1. InGa2Al2P5 in Imm2: SevenNet-l3i5 (machine-learned potential) volume 21.9 Å^3/atom
2. FePt2Mn in Pmmm, orthorhombic: r2SCAN meta-GGA (remark: not the ground state; without LO-TO splitting) maximum zone-center phonon frequency (no LO-TO splitting) 261 cm⁻¹
3. CdHgSTe in P3m1, trigonal: DFT (PBEsol) volume 29.6 Å^3/atom
4. MnCoZn2 in P4/mmm, tetragonal: HSE06 hybrid DFT net magnetization 1.45 μB/atom
5. In6Al2Sb3As5 in R3m, rhombohedral, external pressure of 4 GPa: r2SCAN meta-GGA ΔV/V -6.191 %
6. ZrTa2C in Cmmm, orthorhombic: DFT (PBEsol) lowest zone-centre optic mode frequency (negative when imaginary) 110.7 cm⁻¹
7. Y3P2Bi in P-3m1, trigonal: WC density of states N(E) averaged over approximately EF ± 0.4 eV 0.253 states/eV per atom
8. Ta4CrW3N4 in I4mm, tetragonal, +3% equibiaxial strain in (001), other strain components zero: HSE06 hybrid DFT density of states N(E) averaged over approximately EF ± 0.4 eV 0.254 states/eV per atom, E_strain 53.41 meV per atom, mean biaxial stress (tension positive) 22.11 GPa
9. MnIr3Al2 in P4/mmm, tetragonal: MACE-MPA-0 (machine-learned potential) (remark: not the ground state) volume 13.8 Å^3/atom
10. BaSr3SeTe3 in Amm2, +2% biaxial strain in the (010) plane: PET-OMAD-S (machine-learned potential) volume 37.1 Å^3/atom
11. ZnY2GeN4 in I-42m, tetragonal: PET-OMat-S (machine-learned potential) ΔHf -0.78 eV/atom
12. TiCo2Si6 in P-3m1, -1% biaxial strain in the (11-20) plane: r2SCAN meta-GGA volume 13.7 Å^3/atom